Calculated properties

compound & symmetry & case & theory & magnetization M [μB/atom] \\
\hline
Fe5Ga & Cmmm & under biaxial strain of +0.8% in the (001) plane & MS-PBEl & 2.05 \\
MnBeZn2O4 & I-42m & -2.4% [110] uniaxial strain, lateral dimensions fixed & MS1 & 0.62 \\